[GGA-PBEsol] ordered RbIn2I0.5Cl0.5Br2 (space group Cmmm) (remark: doubtful: the cell and its end members may not have kept one structure): mixing enthalpy with respect to I4/mmm RbIn2ClBr2 and I4/mmm RbIn2IBr2 = 7.491 meV atom⁻¹